Crystal; Space group; System; Functional; Remark; Result
pyrite-type SiN2; -; Ru_Si, 1 in 16; mBEEF; doubtful: the run may have ended in a false, metastable or unconverged electronic or spin state; theoretical gap between filled and empty levels 0.000 eV
Nb3Al2C; P4_132; Pb_Nb, 1 in 24; optB88-vdW; -; theoretical gap between filled and empty levels 0.000 eV
In3AlN2P2; Amm2; neutral V_P, 32-atom cell; HSE06; -; theoretical gap between filled and empty levels 0.000 eV
NbAs2; C2/m; Li_As (8-fold site), 1 in 24; HSE06; -; theoretical gap between filled and empty levels 0.000 eV
Hg2ZnSe3; P3m1; I_Se (next to 4 Hg), 1 in 12; r²SCAN; -; theoretical gap between filled and empty levels 0.000 eV
alpha-As2Te3; C2/m; Co_Te (site 3 of 3), 1 in 18; HSE06; -; theoretical gap between filled and empty levels 0.000 eV
K3NiO2; P4_2/mnm; neutral V_K (12-fold site), 24-atom cell; HSE06; -; "theoretical gap between filled and empty levels 1.289 eV; net spin moment of the cell 5 μB; largest spin moment on one atom 1.463 μB"
Ge3Si; P3m1; N_Si (site 1 of 4), 1 in 12; HSE06; -; theoretical gap between filled and empty levels 0.000 eV
Ga4PAs2Sb; Amm2; Se_P, 1 in 4; HSE06; -; "theoretical gap between filled and empty levels 0.000 eV; theoretical widest gap near the Fermi level 0.244 eV"
In2Al4N5As; P3m1; neutral In vacancy (site 1 of 2), 48-atom cell; BEEF-vdW; doubtful: the moment doesn't fit the electron count, so bands are partly filled on this k-mesh; theoretical gap between filled and empty levels 0.000 eV
Ta2Nb6AsP7; Pm; neutral Ta-on-Nb antisite (site 2 of 6), 32-atom cell; OFR2; -; theoretical gap between filled and empty levels 0.000 eV
Sc2GaAl2N5; R-3m; C substituting for N (next to 3 Ga and 3 Sc), 20% C; HSE06; -; theoretical gap between filled and empty levels 0.000 eV
1T-SnSe2; P-3m1; V substituting for Sn, 25% V; LDA (VWN); -; theoretical gap between filled and empty levels 0.000 eV
BaZnP2O7; P-1; Sb_Zn, 1 in 4; optPBE-vdW; -; theoretical gap between filled and empty levels 1.006 eV
KNaRu2O6; C2/c; Cs substituting for K, 1 in 4; HSE06; "not the ground state; doubtful: two programs disagree under PBEsol"; "theoretical gap between filled and empty levels 2.332 eV; net spin moment of the cell 8 μB"
LiCaUF8; I-4; O substituting for F (3-fold site), 6.25% O; SOGGA11-X; -; "theoretical gap between filled and empty levels 6.321 eV; net spin moment of the cell 1 μB; largest spin moment on one atom 1.004 μB"
Sn2GeSi9; Pmm2; -; SG4; -; theoretical gap between filled and empty levels 0.000 eV
wurtzite GaP; P6_3mc; Nb_Ga, 1 in 18; PBEsol; -; theoretical gap between filled and empty levels 0.233 eV
Zn3In2Ge3N8; Pm; -; LDA; -; theoretical gap between filled and empty levels 0.158 eV
Pb2Sn2SeTe3; R-3m; -; HISS+SOC; -; theoretical gap between filled and empty levels 0.121 eV
GeSi11; Fmm2; neutral V_Si (site 8 of 8), 36-atom cell; r²SCAN; -; theoretical gap between filled and empty levels 0.000 eV
Ag2ZnSnS3Te; P1; P_S (site 2 of 2), 1 in 15; PBEsol; -; theoretical gap between filled and empty levels 0.000 eV
LiNbO2; P6_3/mmc; Pt_Nb, 1 in 8; r²SCAN; -; theoretical gap between filled and empty levels 0.084 eV
Rb2Cu2TiS4; P42/mcm; Sb substituting for Ti, 1 in 4; HSE06; -; theoretical gap between filled and empty levels 0.000 eV